Computed values

CuFe<sub>2</sub>GaTe<sub>4</sub> (copper iron gallium telluride) (space group I-42m), ion: Cu, by: vacancy, directions: 1 / a search for hops corrected in HSE06 (with a learned potential, which alone relaxed some or all structures) (remark: here with no correction for the supercell's size) / Cu vacancy migration barrier along the lowest-energy path (HSE06): 1.16 eV
Ti<sub>5</sub>Sn intermetallic (space group Cmmm) / r²SCAN / ΔH<sub>f</sub>: -0.2 eV atom⁻¹